clean Si(100)-p(2×2) surface with asymmetric dimers, Si atom (bonded to 3 Cl and Si) of intact adsorbed Si2Cl6, adsorption density 0.85 nm⁻² by r2SCAN ΔSCF on r2SCAN+rVV10 geometries (remark: its lab check passed, but had no case like this; at best metastable, as a reacted form is lower; less sure, as electrons probably drifted into a level that the hole pulls down) → core-level Si 2p3/2 binding energy (from the vacuum level of the adsorbate-free surface, calibrated to one measured line) 107.10 eV, core-level Si 2p3/2 binding-energy shift (relative to the substrate's own line) 2.86 eV, final-state (screening) part of the Si 2p3/2 shift (relative to the substrate's own line) 0.98 eV
amorphous SiO2 with 4.1 Si-CH3 per nm², surface Si atom (bonded to 3 O, and to C of the adsorbate; 1.9 Å below the adsorbate-free surface's top heavy atom) beside reacted C2H4 (turned into C3H7 (with CH3 from the slab, on Si)), coverage 0.69 per nm² by HSE06 ΔSCF on r2SCAN+rVV10 geometries (remark: its lab check passed, but had no case like this; one small patch, and a learned potential made the glass; other products may be lower) → core-level Si 2p3/2 binding energy (from the vacuum level of the adsorbate-free surface, calibrated to one measured line) 107.39 eV, core-level Si 2p3/2 binding-energy shift (relative to the substrate's own line) -0.71 eV
bare CoSi2(111), ending in a Si-Co-Si trilayer, surface Si atom (bonded to 3 Co and 3 Si, and to N of the adsorbate; 0.1 Å below the adsorbate-free surface's top heavy atom) beside intact adsorbed pyridine, coverage 0.91 per nm² by RPBE ΔSCF on r2SCAN+rVV10 geometries (remark: its lab check passed, but had no case like this) → core-level Si 2p3/2 binding energy (from the Fermi level, calibrated to one measured line) 99.58 eV, core-level Si 2p3/2 binding-energy shift (relative to the substrate's own line) 0.09 eV
bare NiSi(010), in the setting Pnma, whose b is the shortest axis, Si atom (bonded to H and 3 C) of intact adsorbed SiHMe3, coverage 0.89 per nm² by RPBE ΔSCF on r2SCAN+rVV10 geometries (remark: its lab check passed, but had no case like this; the thin slab distorts; the surface is metastable, as it has a lower form) → core-level Si 2p3/2 binding energy (from the Fermi level, calibrated to one measured line) 100.44 eV, core-level Si 2p3/2 binding-energy shift (relative to the substrate's own line) 0.77 eV